{"compound": "SiH3SiH2 adsorbed on Si-terminated IrSi(011) (axes b < a < c) precovered with 2.5 CH2CHCH2 per nm²", "system": "supercell area of 1.57 nm²", "method": "rev-vdW-DF2", "d_min(Si–Ir), adsorbate Si to surface Ir [Å]": 2.35, "d_min(H–Ir), adsorbate H to surface Ir [Å]": 1.71, "maximum Si-H bond length within the adsorbate [Å]": 1.77, "d_Si–Si of the adsorbed species [Å]": 2.35}